First-principles data

Calculations on gaseous HfCl2 (name: hafnium dichloride) with ωB97M-V//ωB97X-D3(BJ) yield a ground-state multiplicity of 1.

With r2SCAN+rVV10//rev-vdW-DF2, we obtain for the reaction Co(CO)4* → Co(CO)3* + CO* on Si-terminated CoSi2(111) precovered with 3.6 CO per nm² (1.12 nm² cell) (remark: the same calculation in rev-vdW-DF2 missed its lab check on clean surfaces' barriers; the barrier may be far too high, as the top wasn't joined to the reactant; no saddle, as the path falls straight to the products) a peak energy of the proposed reaction pathway with respect to the adsorbed reactant of 0.39 eV and a highest energy on the proposed pathway, relative to the vapour-phase reactant of -1.49 eV.

Calculations on the band of the rock of NH2 bonded to Si (one mode per cell) at the reacting site after the step N-HfCl3* + NH3 → N-HfCl2(NH2)* + HCl (earlier: HfCl4 binds at N-H and loses Cl as HCl) on β-Si3N4(0001) with 6.0 NH2 and 6.0 NH per nm² (1.5 nm² cell) with PBEsol (remark: such values missed their lab check in r2SCAN+rVV10; the product may have lower forms; less sure, as it couples to atoms that were held) yield a harmonic vibrational wavenumber ν̃ of 936 cm⁻¹.

Calculations on a Zn atom (bonded to 4 O; 3.13 Å from the defect) at an O vacancy holding one H (charge +1; as H on metal; the missing O was bonded to 4 Zn; nearest metals Zn at 1.9 Å, Zn at 2.0 Å, Zn at 2.0 Å, Zn at 2.8 Å and Zn at 3.1 Å) in amorphous indium zinc oxide with an atomic In:Zn ratio of 1:5 with HSE06 on r2SCAN geometries (remark: such values missed their lab check; a learned potential made the glass) yield a C_Q (e²qQ/h) of ⁶⁷Zn of 12.9 MHz.

Calculations on gaseous Ru(CO)2(PMe3) (name: dicarbonyl(trimethylphosphine)ruthenium) with ωB97X-D3(BJ) yield an E_ZPE of 3.597 eV.

With transition-state theory on rev-vdW-DF2//r2SCAN+rVV10, we obtain for MoCl5 adsorbed on a full inhibitor layer of (dimethylamino)dimethyl(octyl)silane (bound by SiMe2(nOct)(NMe2) → SiC11H26N* + CH3*; 1.3 per nm²), less one molecule per cell, on bare W(110) (1.48 nm² cell, gas at 10 Pa) (remark: not checked against measurements; the inhibitors move aside, over an unknown barrier; with estimated vibrations) a lg θ_eq for molecular adsorption at 400 °C, with no reactions considered of 0.0.

With r2SCAN-D4/SMD//B3LYP-D4 with 12 explicit outer waters, we obtain for the aqueous equilibrium [Ca(H2O)8]²⁺ + C2O4²⁻ ⇌ [Ca(C2O4)(H2O)6] + 2 H2O (ligand, in any protonation state: oxalate) (remark: the same calculation in ωB97M-V/SMD missed its lab check; the method's mean absolute error on like measurements is 1.9 log units) a common logarithm of the equilibrium binding constant at 25 °C of 5.1.

With r2SCAN+rVV10, we obtain for the reaction FC6H4NH2 → C6H5FN* + H* (by N-H scission, opening one of the surface's Si-O bonds) on methylated a-SiO2 (SiOCH model) with 2.8 Si-CH3 and 1.4 OH per nm² (1.45 nm² of surface per supercell) (remark: one patch of a glass that a learned potential made; the slab may have a lower form) a d_TS(H–O) of the bond formed in the reaction of 1.09 angstrom, a d_TS(N–Si) of the bond formed in the reaction of 1.84 angstrom, a d_TS(N–H) of the bond cleaved in the reaction of 1.48 angstrom, a d_TS(O–Si) of the bond cleaved in the reaction of 1.95 angstrom, a minimum possible magnitude of the transition state's imaginary frequency of 438 cm⁻¹ and a ZPE(TS) − ZPE(separated reactants) of -0.05 eV.

Calculations on CH3O adsorbed on Al/Ni-terminated NiAl(110) with optB88-vdW//rev-vdW-DF2 (remark: the same calculation in rev-vdW-DF2 missed its lab check) yield an energy of formation from CH4(g), H2O(g) and H2(g) of 0.08 eV.

With PBE0-D3(BJ), we obtain for the gas-phase reaction Hf(SiH3)4 → Hf(SiH3)3 + SiH3 a R(Hf-Si_LG) in the reactant, LG = leaving group of 2.728 angstrom, a summed Wiberg-Mayer bond order to the departing ligand of 0.92, a relaxed force constant of the bond that breaks of 112 N/m, a q_Bader(LG), reactant (LG = leaving group) of -0.44 e and an electronic dissociation energy to unrelaxed fragments of 262 kJ/mol.

With PBEsol + Landauer transport, we obtain for a symmetric [1-10] tilt grain boundary on the (112) plane of C11b MoSi2 containing Si in place of Mo (1.22 solute atoms/nm²) (remark: the same calculation in r2SCAN missed its lab check on pure metals' clean boundaries; may not be converged; sensitive to the cell, as the crystal has few channels) an increase in resistance-area product over the clean boundary of 6.5 fΩ m², a specific resistance of 20.2 fΩ m², a mean electron reflection probability of 74.4 % and an area-normalized Landauer conductance of 0.03691 ×10¹⁵ S/m².

With PBEsol, we obtain for wurtzite GaN containing 41.7 at.% scandium relative to total cations ((0001) film, +3% epitaxial strain, one Ga28Sc20N48 SQS supercell) (remark: not checked against measurements) an electromechanical coupling coefficient k_t² of 35.6 %.

With r2SCAN-D4//ωB97X-D3(BJ), we obtain for the reactant adduct in the vapor-phase ligand-exchange step TaBr5 + AlCl3 → TaBr4Cl + AlBrCl2 (S = 0) (remark: not checked against measurements) an enthalpy minus the summed enthalpies of the isolated reactants, all at 298 K of -50.2 kJ/mol.

Calculations on the reaction Mo(CH2CHCH2)Cp(CO)2* → MoCp(CO)2* + CH2CHCH2* on Mo(110) precovered with 1.7 CH2CHCH2 per nm² (slab area 1.75 × 10⁻¹⁴ cm² per cell) with RPBE//rev-vdW-DF2 (remark: an adsorbed state may be short-lived) yield a reaction barrier measured from the adsorbed reactant of 0.06 eV.

With r²SCAN, we obtain for wurtzite AlN containing 8.33 at.% boron relative to total cations ((0001) monodomain film, in-plane biaxial strain +3%, a single quasi-random Al44B4N48 configuration) (remark: not checked against measurements) an e33 of 2.09 C m⁻², an e31 of -0.35 C m⁻², an e15 of 0.07 C m⁻² and a piezoelectric stress constant e31,f of a clamped thin film of -1.08 C m⁻².

With HISS + one-dimensional multiphonon theory with HSE06 coupling, we obtain for the vacancy (V_Si) in Si-I (spin magnetic moments of 1 and 0 μB in charge states -1 and -2, respectively) (remark: the spin is unsure; one vibration describes it poorly; such values missed their lab check badly, and real capture can be far faster) a direct nonradiative multiphonon electron capture cross section at T = 300 K, initial charge state -1 of 3.1e-18 cm².